Simulation summary

| compound | space group | case | functional | remark | result | measured |
|---|---|---|---|---|---|---|
| Cs2MgC2O6 | R-3m | - | r2SCAN meta-GGA | doubtful | hole effective mass (harmonic mean over directions) 1.974 m₀ | - |
| NbAuIn2 | P4/mmm | - | r2SCAN+SOC | - | density of states within about 0.2 eV of the Fermi energy 0.291 states/eV per atom; average band velocity magnitude at E_F 5.348 10⁵ m/s | - |
| V6Ga2C | Immm | - | r2SCAN meta-GGA | doubtful: the cell is unstable against strain in DFT | G_Hill 81.22 GPa; modulus of elasticity (Hill average) 214.4 GPa; polycrystalline Poisson's ratio ν (Hill average) 0.320; polycrystalline longitudinal elastic wave velocity v_l 6.806 km s⁻¹; S-wave velocity of the polycrystalline material 3.501 km s⁻¹; Debye temperature Θ_D from the average sound velocity 499.9 K | - |
| Ag2CdSiSe2Te2 | C2 | - | PBEsol0 | - | Debye temperature Θ_D from the average sound velocity 186.9 K | - |
| Ti3VNiZn | Imm2 | - | r2SCAN meta-GGA | - | formation energy -0.2 eV/atom | - |
| Ca2Fe4B4ON | Cmmm | - | BEEF-vdW | - | formation energy -0.6 eV/atom | - |
| ScAgSe2 | R3m | uniaxial strain ∥ [0001]: +3% | r2SCAN meta-GGA | - | cell parameter a 3.885 angstrom; c 22.04 angstrom; density ρ 5.373 g/cm^3; average nearest-neighbor distance ⟨d_NN⟩ 2.652 angstrom; d_min(Sc–first shell) 2.682 angstrom; longest center-to-vertex distance in the Sc coordination polyhedron 3.297 angstrom | unstrained ScAgSe2 (orthorhombic, AgErSe2 type, P212121): density = 5.33 g/cm³ (X-ray density) |
| BaLaAuS2Se | Cmcm | - | HSE06 hybrid DFT | - | theoretical direct band gap 2.457 eV | - |